- Cd2SnSeTe2 in Immm: GGA-PBEsol electronic density of states near the Fermi level (within about 0.2 eV) 0.263 states/eV per atom
- La6GeAs2 in Amm2: HSE (remark: doubtful: the cells may differ in a second way, such as a distortion that only some of them made, so their differences needn't come from the stated change) electronic density of states near the Fermi level (within about 0.2 eV) 1.057 states/eV per atom
- MgCd3Ga5 in Fmm2, under +2.4% shear between [100] and [001]: GGA-PBEsol electronic density of states near the Fermi level (within about 0.2 eV) 0.360 states/eV per atom, energy relative to the unstrained structure 0.444 meV per atom, shearing stress 0.368 GPa
- NiCo2CuSn2 in Immm: GGA-PBEsol electronic density of states near the Fermi level (within about 0.2 eV) 1.043 states/eV per atom, spin polarisation of the electronic states near the Fermi level -6.30 %, maximum site-projected spin moment 0.211 μ_B
- Sr2AuCuP2 in P-6m2: DFT-LDA electronic density of states near the Fermi level (within about 0.2 eV) 0.162 states/eV per atom
- NaAc2RuSe6 in Fm-3m: MS1 (remark: not the ground state; doubtful) electronic density of states near the Fermi level (within about 0.2 eV) 0.626 states/eV per atom, spin polarisation of the electronic states near the Fermi level -50.98 %
- HfCo3B2 in P6/mmm: HSE electronic density of states near the Fermi level (within about 0.2 eV) 0.225 states/eV per atom
- UCoGa5 in P4/mmm, (001) biaxial strain, ε = +1.5%: DFT-LDA electronic density of states near the Fermi level (within about 0.2 eV) 0.607 states/eV per atom, energy relative to the unstrained structure 5.148 meV per atom, mean in-plane stress σ∥ (positive = tensile) 3.392 GPa
- Hf7Te in Fm-3m: MS2 electronic density of states near the Fermi level (within about 0.2 eV) 1.180 states/eV per atom
- silver in Im-3m, +3.6% strain applied along the [001] axis: GGA-PBEsol electronic density of states near the Fermi level (within about 0.2 eV) 0.275 states/eV per atom, mean Fermi velocity ⟨vF⟩ 13.85 10⁵ m/s, stress along the uniaxial loading direction (positive for tension) -1.491 GPa
- Rh3CuAl2 in P3m1: r²SCAN electronic density of states near the Fermi level (within about 0.2 eV) 0.492 states/eV per atom, G_VRH 86.51 GPa, Young's modulus (Voigt–Reuss–Hill average) 225.2 GPa, elastic stiffness constant C11 331.3 GPa, elastic stiffness constant C12 114.0 GPa, elastic stiffness constant C13 110.9 GPa
- Pb3Si6C in Imm2: r²SCAN electronic density of states near the Fermi level (within about 0.2 eV) 0.163 states/eV per atom
- CsNaLaRuO6 in F-43m: GGA-PBEsol electronic density of states near the Fermi level (within about 0.2 eV) 0.499 states/eV per atom
- Zr4NbN4 in I4/m: r2SCAN+SOC electronic density of states near the Fermi level (within about 0.2 eV) 0.319 states/eV per atom
- ZrZnPbAl in Pmmm: r²SCAN electronic density of states near the Fermi level (within about 0.2 eV) 0.441 states/eV per atom
- Y4AuHg in P4/mmm: WC electronic density of states near the Fermi level (within about 0.2 eV) 1.713 states/eV per atom